[transition-state theory on r²SCAN+rVV10] clean (0001) facet of Ru, reaction Hf(NMe2)4 → C8H23HfN4* + H* (by C-H scission; Hf(NMe2)4 = tetrakis(dimethylamido)hafnium) at a full inhibitor layer of aniline (bound by aniline → C6H6N* + ½ H2; 1.9 per nm²), surface cell area 1.57 nm², p = 10 Pa (remark: not checked against measurements; with estimated vibrations): Arrhenius activation energy referenced to the adsorbed state at 250 °C = 0.37 eV, log10 of the first-order pre-exponential factor for reaction of the adsorbed species in s⁻¹ at 250 °C = 13.1, common logarithm of the forward reaction rate coefficient (per second, from the adsorbed state) at 250 °C = 9.6, log10 of the back-reaction rate constant in s⁻¹ at 250 °C = 9.2, lg of the reactive collision probability at the surface at 250 °C = -2.1
[transition-state theory on optB88-vdW//r²SCAN+rVV10] clean (110) facet of Mo, reaction C6H6N* + H2 → aniline + H* at a full inhibitor layer of aniline (bound by aniline → C6H6N* + ½ H2; 2.6 per nm²), surface cell area 1.54 nm², p = 10 Pa (remark: r2SCAN+rVV10 missed its lab check on layers' densities and losses; a higher saddle may lie on the way): Arrhenius activation energy referenced to the adsorbed state at 250 °C = 1.26 eV, common logarithm of the forward reaction rate coefficient (per second, from the adsorbed state) at 250 °C = -2.5, log10 of the back-reaction rate constant in s⁻¹ at 250 °C = 2.5, lg of the reactive collision probability at the surface at 250 °C = -17.7
[transition-state theory on r²SCAN+rVV10] bare Cu(111), reaction [C6H5S]* + HfCl4 → Cl* + [C6H5S]HfCl3 at a full inhibitor layer of benzenethiol (bound by PhSH → C6H5S* + ½ H2; 5.4 per nm²), less one molecule per cell,, 1.48 nm² cell, gas at 10 Pa (remark: not checked against measurements; from a constrained structure, not a true saddle; the products lie above the transition state; the top may be a constrained point on the way into the layer; with estimated vibrations): Arrhenius activation energy referenced to the adsorbed state at 250 °C = 0.78 eV, log10 of the first-order pre-exponential factor for reaction of the adsorbed species in s⁻¹ at 250 °C = 12.7, common logarithm of the forward reaction rate coefficient (per second, from the adsorbed state) at 250 °C = 5.3, lg of the reactive collision probability at the surface at 250 °C = -9.1
[transition-state theory on optB88-vdW//r²SCAN+rVV10] non-crystalline SiO2 with 4.1 surface OH groups per square nanometer, reaction O-H* + Ru(acac)2(CO)2 → O-Ru(acac)(CO)2* + Hacac (Ru(acac)2(CO)2 = bis(acetylacetonato)dicarbonylruthenium), surface cell area 1.45 nm², p = 10 Pa (remark: r2SCAN+rVV10 missed its lab check on sticking probabilities; an approximate top, which may be no true saddle; crowded by its periodic images; one patch of a glass that a learned potential made; the saddle may be that of another motion; the slab has a lower form): Arrhenius activation energy referenced to the adsorbed state at 250 °C = 0.98 eV, common logarithm of the forward reaction rate coefficient (per second, from the adsorbed state) at 250 °C = 3.1, log10 of the back-reaction rate constant in s⁻¹ at 250 °C = 6.8, log10 of the forward rate per site in s⁻¹ at 250 °C, ignoring the reverse reaction = 0.8
[transition-state theory on rev-vdW-DF2//r²SCAN+rVV10] NH2/NH-terminated amorphous Si3N4 (4.3 NH2/nm², 4.3 NH/nm²), reaction Co(CO)3(NO) → Co(CO)2(NO)* + CO, surface cell area 1.16 nm², p = 10 Pa (remark: this method missed its lab check on sticking probabilities; its edge-sharing tetrahedra may be unusually reactive; one patch of a glass that a learned potential made; the adsorbed and transition states count from slightly different forms of the surface; the slab has a lower form): Arrhenius activation energy referenced to the adsorbed state at 250 °C = 1.01 eV, common logarithm of the forward reaction rate coefficient (per second, from the adsorbed state) at 250 °C = 3.1
[transition-state theory on r²SCAN+rVV10] O-covered TiN(111) (1 ML O in the sites the next N layer would occupy), 1/3 of the O carrying H, reaction O-H* + HfCl4 → O-HfCl3* + HCl at a full inhibitor layer of trimethoxy(propyl)silane (bound by Si(nPr)(OMe)3 + H* → SiC5H13O2* + CH4O; 1.8 per nm²), less one molecule per cell,, surface cell area 1.62 nm², p = 10 Pa (remark: not checked against measurements; with estimated vibrations): Arrhenius activation energy referenced to the adsorbed state at 250 °C = 0.69 eV, log10 of the first-order pre-exponential factor for reaction of the adsorbed species in s⁻¹ at 250 °C = 13.1, common logarithm of the forward reaction rate coefficient (per second, from the adsorbed state) at 250 °C = 6.5, log10 of the back-reaction rate constant in s⁻¹ at 250 °C = 3.0, EA (Arrhenius) for volatile product desorption at 250 °C = 0.31 eV, log10(A_des / s⁻¹) for the gaseous product at 250 °C = 14.4
[transition-state theory on optB88-vdW//r²SCAN+rVV10] clean (110) facet of W, reaction Ta(NMe2)5 → Ta(NMe2)4* + NMe2* (Ta(NMe2)5 = pentakis(dimethylamido)tantalum) at a full inhibitor layer of butanethiol (bound by BuSH → C4H9* + S* + ½ H2; 2.7 per nm²), less one molecule per cell,, surface cell area 1.48 nm², p = 10 Pa (remark: not checked against measurements; from a constrained structure, not a true saddle; the inhibitors move aside, over an unknown barrier; with estimated vibrations): Arrhenius activation energy referenced to the adsorbed state at 250 °C = 1.11 eV, common logarithm of the forward reaction rate coefficient (per second, from the adsorbed state) at 250 °C = -1.1, log10 of the forward rate per site in s⁻¹ at 250 °C, ignoring the reverse reaction = -3.8
[transition-state theory on ωB97M-V//r²SCAN+rVV10] non-crystalline Al2O3 with 7.2 surface OH groups per square nanometer, reaction [C2H3O2]* + Mo(cht)(CO)3 → [C2H3O2]Mo(cht)(CO)2* + CO (Mo(cht)(CO)3 = tricarbonyl(cycloheptatriene)molybdenum) at a full inhibitor layer of acetic acid (bound by AcOH + OH* → C2H3O2* + H2O; 5.4 per nm²), surface cell area 1.11 nm², p = 10 Pa (remark: not checked against measurements; an unconfirmed saddle; one patch of a glass that a learned potential made; the reference layer relaxed to a lower form; the slab has a lower form; with estimated vibrations): Arrhenius activation energy referenced to the adsorbed state at 250 °C = 1.72 eV, common logarithm of the forward reaction rate coefficient (per second, from the adsorbed state) at 250 °C = -3.2, log10 of the back-reaction rate constant in s⁻¹ at 250 °C = 6.3, lg of the reactive collision probability at the surface at 250 °C = -14.5
[transition-state theory on r²SCAN+rVV10] pristine amorphous HfO2, reaction [C4H9S]* + MoCl5 → Cl* + [C4H9S]MoCl4 at a full inhibitor layer of butanethiol (bound by BuSH → C4H9S* + H*; 0.8 per nm²), surface cell area 1.19 nm², p = 10 Pa (remark: not checked against measurements; one patch of a glass that a learned potential made; with estimated vibrations): Arrhenius activation energy referenced to the adsorbed state at 400 °C = 1.39 eV, log10 of the first-order pre-exponential factor for reaction of the adsorbed species in s⁻¹ at 400 °C = 13.2, common logarithm of the forward reaction rate coefficient (per second, from the adsorbed state) at 400 °C = 2.8, log10 of the back-reaction rate constant in s⁻¹ at 400 °C = 8.1, EA (Arrhenius) for volatile product desorption at 400 °C = 1.06 eV, log10(A_des / s⁻¹) for the gaseous product at 400 °C = 18.6
[transition-state theory on HSE06-D3(BJ)//r²SCAN+rVV10] Si(100)-(2×1):H with one H per dimer atom, reaction Si-H* + MoOF4 → Si-F* + MoHOF3, surface cell area 1.18 nm², p = 10 Pa (remark: r2SCAN+rVV10 missed its lab check on sticking probabilities; an electron probably moves on adsorption): Arrhenius activation energy referenced to the adsorbed state at 250 °C = 1.04 eV, common logarithm of the forward reaction rate coefficient (per second, from the adsorbed state) at 250 °C = 2.6